DFT results

ScAlN$_{2}$ (No. 12), neutral aluminum-on-scandium antisite defect, 36-atom supercell under +1% (11$\bar{2}$0) biaxial strain ({110} of the parent cubic lattice), pure-element chemical potentials by GGA-PBE -> defect formation energy 1.58 eV
delta-tungsten mononitride (No. 187) by GGA-PBEsol -> average DOS within approximately ±0.2 eV of the Fermi level 0.496 states/eV per atom, average band velocity magnitude at E$_{F}$ 7.239 10⁵ m/s
SiGe (No. 44) by HSE06@PBE -> calculated largest spacing between adjacent energy levels near the Fermi level 0.996 eV, calculated electronic gap between occupied and empty levels 0.996 eV; vs experiment: Si0.5Ge0.5 (alloy, amorphous): optical gap 1.43 eV (film, hydrogenated a-Si,Ge:H, about 50 at.% Ge, magnetron sputtered, Tauc plot)
AuCuAl2 (P21/m), Pd substituting for Au, 1 in 8 by GGA-PBEsol -> average DOS within approximately ±0.4 eV of the Fermi level 0.252 states/eV per atom
yttrium cobaltite (YCoO$_{3}$) (No. 167), (11$\bar{2}$0) facet, slab thickness = 10.6 Å by DFT-LDA -> E$_{surf}$ 1.60 J m-2
Ta$_{2}$Nb$_{4}$C$_{3}$ (110) (No. 12), slab thickness = 8.9 Å by DFT-LDA -> average DOS within approximately ±0.2 eV of the Fermi level 0.617 states/eV per atom
LuNi2Ge2 (I4/mmm) by AM05 (remark: doubtful: it includes the strain energy of another functional's geometry) -> heat of formation -0.69 eV/atom
Ru2CeSi2 (I4/mmm, #139), point defect Ni(Si), 10% Ni-doped by GGA-PBEsol -> average DOS within approximately ±0.4 eV of the Fermi level 1.419 states/eV per atom, total magnetic moment per cell 0.000 μ_B, maximum local spin moment 0.000 μ_B
Mg$_{2}$CaCl$_{6}$, 2D sheet by revTPSS -> electron affinity 2.48 eV
MnP-type zirconium monotelluride (010), slab thickness = 7.5 Å by GGA-PBEsol -> vacuum work function 3.81 eV
FePt$_{2}$Hg (110) (No. 123), slab thickness = 8.1 Å by GGA-PBE -> average DOS within approximately ±0.2 eV of the Fermi level 0.717 states/eV per atom
Hf2Zr3TiC2N4 (Amm2) by GGA-PBEsol (remark: doubtful: it includes the strain energy of another functional's geometry) -> heat of formation -1.62 eV/atom
PdPtCd$_{4}$Zn$_{2}$ (No. 25), neutral zinc vacancy (next to 8 Cd, 2 Pd and 2 Zn), cell size N$_{atoms}$ = 32 by GGA-PBE -> average DOS within approximately ±0.4 eV of the Fermi level 0.348 states/eV per atom
MgZnCd$_{2}$O$_{4}$ (No. 38) by HSE06 hybrid DFT -> calculated band gap E$_{g}$ 1.91 eV
In$_{2}$BAs$_{3}$ (No. 44) by PW91 -> volume 23.9 A^3/atom
TiWCP (11$\bar{2}$0) (No. 160), slab thickness = 7.8 Å by r2SCAN meta-GGA -> E$_{surf}$ 2.13 J m-2